DFT results

| compound | space group | system | theory | result |
|---|---|---|---|---|
| ScZnAlO4 | R3m, rhombohedral | - | PBE | conduction-band effective mass 0.43 m_0 |
| ordered NbAs0.5P0.5(010) | Pc, monoclinic | 4.8 Å thick layer | PET-OMAD-S (machine-learned potential) | γ_surf 1.91 J/m2 |
| Rh2P(111) | Fm-3m, cubic | 12.7 Å thick layer | PBEsol | density of states within about 0.2 eV of the Fermi energy 0.461 states/eV per atom |
| R8 Ge | R-3 | (11-20) surface, 17.3 Å film, hydrogen-capped | PET-OMat-S (machine-learned potential) | surface formation energy with respect to the bulk and H2 molecules 0.378 J/m2 |
| Sc2TiSiO7 | Cm | (010) surface, 4.4 Å film | PBE | mean nearest-neighbor separation 1.782 Å; film thickness measured between the outermost atomic centers 3.126 Å; shortest interatomic distance d_min 1.626 Å |
| Ta2Nb2AsP3 | Pmm2, orthorhombic | - | PET-MAD-S 1.6 (machine-learned potential) | shear modulus (VRH average) 100.0 GPa; Young's modulus (Voigt–Reuss–Hill average) 250.5 GPa; Poisson's ratio (Hill) 0.253 |
| In3GaAlP4As | Cm, monoclinic | - | PET-OMat-S+D3(BJ) (machine-learned potential) | shear modulus (VRH average) 35.19 GPa; Young's modulus (Voigt–Reuss–Hill average) 90.27 GPa; frequency of the highest optical mode at Γ in the computed cell 423.1 cm-1; mixing enthalpy with respect to Cm Ga4AlP4As and Cm In4AlP4As 6.508 meV atom⁻¹; Poisson's ratio (Hill) 0.283; HV (empirical estimate) 5.313 GPa |
| Ge2SSe | - | P substituting for S in a sheet, under -1.2% of biaxial strain in its plane, 25% P | SCAN | calculated largest eigenvalue gap in the neighborhood of the Fermi level 1.014 eV; calculated energy gap between occupied and unoccupied states 0.000 eV |